Calculated properties

Within OFR2, the point defect W(Hf) (site 1 of 2) in CaHf4S8 in R-3m (1 out of 8) (remark: doubtful: it includes the strain energy of another functional's geometry) is found to have a substitution energy of 3.6 eV.
Within DFT-LDA, Au substituting for Ti in alpha-Ti in P63/mmc (1 in 36) is found to have a density of states within about 0.4 eV of the Fermi level of 1.378 states/eV per atom.